DFT-PBEsol gives Al6TeO12 (R-3) a directionally averaged hole effective mass (harmonic mean) of 1.104 mₑ, an arithmetic mean of the Voigt and Reuss shear moduli of 115.7 GPa, an E_Hill of 295.6 GPa, an elastic stiffness c11 of 377.8 GPa and an elastic stiffness c12 of 134.7 GPa.

DFT-r2SCAN predicts that B5N4As (I-4) has a directionally averaged hole effective mass (harmonic mean) of 0.570 mₑ, an arithmetic mean of the Voigt and Reuss shear moduli of 277.6 GPa, an E_Hill of 633.1 GPa, an elastic stiffness c11 of 635.0 GPa and an elastic stiffness c12 of 96.82 GPa.

LDA+U predicts that CaRe2O8 (P-3m1) (remark: doubtful: it relaxed to a cell whose proportions differ from the given one's by over 8%) has a directionally averaged hole effective mass (harmonic mean) of 2.865 mₑ, an arithmetic mean of the Voigt and Reuss shear moduli of 21.57 GPa, an E_Hill of 55.81 GPa, an elastic stiffness c11 of 112.2 GPa and an elastic stiffness c12 of 41.33 GPa.

WC gives ZrMgLi2Se4 (P2/m) a directionally averaged hole effective mass (harmonic mean) of 0.403 mₑ.

TASK predicts that LiK2F3 (C2/c) (remark: doubtful) has a directionally averaged hole effective mass (harmonic mean) of 3.018 mₑ.

DFT-PBEsol predicts that ordered Ba0.75Sr0.25BrI (I4mm) has a directionally averaged hole effective mass (harmonic mean) of 0.887 mₑ, an arithmetic mean of the Voigt and Reuss shear moduli of 6.85 GPa, an E_Hill of 18.93 GPa, a maximum phonon frequency at Γ (simulation cell) of 145.1 cm-1, an energy relative to the composition-weighted average of BaBrI and SrBrI in their P4/nmm forms of 3.156 meV/atom and a Poisson's ratio ν_H in the Hill approximation of 0.382.

DFT (LDA) predicts that ordered ScOBr0.5I0.5 (P4mm) has a directionally averaged hole effective mass (harmonic mean) of 0.537 mₑ.

DFT-PBEsol gives In2ScS4Br (C2/m) (remark: doubtful: the gap is so narrow that the bands may be inverted) a directionally averaged hole effective mass (harmonic mean) of 0.562 mₑ.

DFT-r2SCAN gives RbBaAs (P63/mmc) a directionally averaged hole effective mass (harmonic mean) of 0.236 mₑ.

DFT (LDA) gives ZnCd3Mg2Te6 (C222) a directionally averaged hole effective mass (harmonic mean) of 0.231 mₑ.

DFT-r2SCAN predicts that ordered In0.25Ga0.5Al0.25Sb (Amm2) has a directionally averaged hole effective mass (harmonic mean) of 0.079 mₑ.

DFT-r2SCAN predicts that Cd3Mg3S4Te2 (P3m1) has a directionally averaged hole effective mass (harmonic mean) of 0.514 mₑ.

TASK gives AgTlSe2O8 (C2/m) (remark: doubtful) a directionally averaged hole effective mass (harmonic mean) of 3.292 mₑ.

mTASK predicts that InYOSe2 (P4/nmm) (remark: doubtful) has a directionally averaged hole effective mass (harmonic mean) of 0.680 mₑ.

DFT-r2SCAN predicts that Zn4BeSe4Te (Cm) (remark: doubtful) has a directionally averaged hole effective mass (harmonic mean) of 0.457 mₑ.

mTASK predicts that HfSn3S7Se (P3m1) has a directionally averaged hole effective mass (harmonic mean) of 0.588 mₑ.

r2SCAN+D3(BJ)-ATM predicts that ordered Cs0.5K0.5CdAs0.25P0.75 (Cm) has a directionally averaged hole effective mass (harmonic mean) of 0.125 mₑ and an energy relative to the composition-weighted average of CsKCd2P2 and CsKCd2As2 in their P-3m1 forms of 2.084 meV/atom.

DFT-r2SCAN predicts that IrSbSe (Pmn21) has a directionally averaged hole effective mass (harmonic mean) of 0.366 mₑ.

DFT (LDA) predicts that ordered Ba2Al0.5Ga1.5O5 (Fmm2) (remark: doubtful) has a directionally averaged hole effective mass (harmonic mean) of 2.017 mₑ.

GAM gives BiSbS2Te (Cm) a directionally averaged hole effective mass (harmonic mean) of 0.464 mₑ.

DFT-r2SCAN gives MgBiO3 (R-3) a directionally averaged hole effective mass (harmonic mean) of 1.720 mₑ.

DFT-PBEsol predicts that LuRb3Cl6 (R-3) (remark: doubtful: two programs disagree under PBEsol) has a directionally averaged hole effective mass (harmonic mean) of 4.546 mₑ.

mBJ predicts that Mg6SiO8 (Fm-3m) has a directionally averaged hole effective mass (harmonic mean) of 3.123 mₑ.

DFT-PBEsol predicts that Ca3PIBr2 (P4/mmm) has a directionally averaged hole effective mass (harmonic mean) of 0.352 mₑ, an arithmetic mean of the Voigt and Reuss shear moduli of 23.99 GPa, an E_Hill of 59.42 GPa, an elastic stiffness c11 of 86.98 GPa and an elastic stiffness c12 of 9.88 GPa.

DFT-PBEsol gives PbLaO2Cl (P21/m) a directionally averaged hole effective mass (harmonic mean) of 1.555 mₑ.

DFT-r2SCAN predicts that RhLiS2 (P-3m1) has a directionally averaged hole effective mass (harmonic mean) of 1.240 mₑ.

DFT-r2SCAN predicts that tetragonal YLiO2 (remark: doubtful) has a directionally averaged hole effective mass (harmonic mean) of 0.943 mₑ.

DFT-PBEsol gives Sn2CaTe3 (P-3m1) a directionally averaged hole effective mass (harmonic mean) of 0.120 mₑ, an arithmetic mean of the Voigt and Reuss shear moduli of 26.23 GPa, an E_Hill of 65.73 GPa, an elastic stiffness c11 of 76.81 GPa and an elastic stiffness c12 of 20.72 GPa.

DFT-r2SCAN predicts that ordered Ga2Te1.5Se1.5 (P1) has a directionally averaged hole effective mass (harmonic mean) of 0.380 mₑ, a maximum phonon frequency at Γ (simulation cell) of 272.2 cm-1 and an energy relative to the composition-weighted average of Ga2Se3 and Ga2Te3 in their Cc forms of 6.356 meV/atom.

DFT-r2SCAN predicts that Mg4KAs3 (R-3m) has a directionally averaged hole effective mass (harmonic mean) of 0.362 mₑ.

rev-vdW-DF2 gives Zn2SnSiO6 (R3) (remark: doubtful) a directionally averaged hole effective mass (harmonic mean) of 2.181 mₑ.

DFT (LDA) predicts that GaB4As4Sb (I-4) has a directionally averaged hole effective mass (harmonic mean) of 0.264 mₑ.